{"formula": "wurtzite Al0.75Sc0.25N with Si on 18.8% of the cation sites and compensating vacancies on 6.25% of the cation sites", "case": "stress-free, one quasi-random Al24Sc12Si9N48 cell, single domain", "xc": "HSE", "remark": "not checked against measurements", "e33 [C m⁻²]": 2.74, "e31 [C m⁻²]": -0.66, "e15 [C m⁻²]": -0.19, "e31,f [C m⁻²]": -2.18}